DFT results

Within SevenNet-l3i5 (machine-learned potential), GaZn2NO2 (Cmc21, No. 36) is found to have a bulk modulus of 139 GPa. KCsO8Cl2 (R-3m, No. 166) was studied in GGA-PBEsol, where its bulk modulus equals 15 GPa. Zn3BeTe2S2 (Cmm2, No. 35) was studied in GGA-PBEsol, where its bulk modulus equals 65 GPa. MoW5Ta (Fmm2, No. 42) was studied in EAM (force field), where its bulk modulus equals 286 GPa. Within PET-MAD-S 1.6 (machine-learned potential), Al2B3As3Sb2 (Imm2, No. 44) is found to have a bulk modulus of 86 GPa. Within BEEF-vdW, Si8Se3S (Cm, No. 8) is found to have a bulk modulus of 27 GPa. Within rigid-ion Morse (force field), NiAl2O4 (Fd-3m) is found to have a bulk modulus of 223 GPa. Within r²SCAN, Zr4Te3Se (Pm) is found to have a bulk modulus of 94 GPa. Within r²SCAN, CoNb2Si2 (Immm, No. 71) is found to have a bulk modulus of 222 GPa. AuAgPd4Cr2 (I4/mmm, No. 139) was studied in r²SCAN, where its bulk modulus equals 149 GPa. Co2Pt2Ni5 (C2/m) was studied in GGA-PBEsol, where its bulk modulus equals 241 GPa. Within PET-OMat-S (machine-learned potential), MgCd6SeTe6 (R3m) is found to have a bulk modulus of 36 GPa.